At the DFT-LDA level, SnSi5 (space group P3m1) (remark: doubtful: the gap is so narrow that the bands may be crossed or inverted) shows a computed electronic band gap of 0.08 eV.

At the PBE0@PBE level, KNaLi2Se2 (space group P4mm) shows a computed electronic band gap of 3.72 eV.

According to PBE+D3(BJ), MoReS2Te2 (space group P3m1, no. 156) (biaxially strained by -1.5% in the (0001) plane) has a computed electronic band gap of 0.00 eV.

According to HSE, 4H-Ge (+4.5% equibiaxial strain in (0001), other strain components zero) has a computed electronic band gap of 0.00 eV.

At the HSE06@PBE level, W4S7Se (space group P3m1) (+1.6% biaxial strain in the (0001) plane) shows a computed electronic band gap of 1.11 eV.

At the GW (G0W0 from PBE) level, wurtzite AlAs shows a computed electronic band gap of 2.30 eV. In the lab, AlAs (cubic, F-43m) shows a band gap of 2.16 eV (indirect).

At the GW (G0W0 from PBEsol) level, GeSnC2 (space group P-6m2, no. 187) shows a computed electronic band gap of 1.31 eV.

According to GGA-PBE, Pt3PdGe2Si2 (space group Pm) (+1.5% biaxial strain in the (010) plane) has a computed electronic band gap of 0.00 eV.

At the mBJ level, CdHgSSe (space group R3m, no. 160) shows a computed electronic band gap of 1.02 eV.

According to PBE0, lutetium tin oxide (Lu2Sn2O7) (space group Fd-3m, no. 227) has a computed electronic band gap of 5.09 eV.

At the r²SCAN level, ZrGe3O8 (space group C222, no. 21) shows a computed electronic band gap of 2.80 eV.

According to TPSS, Lu2ScAlO6 (space group I4/m) has a computed electronic band gap of 3.65 eV.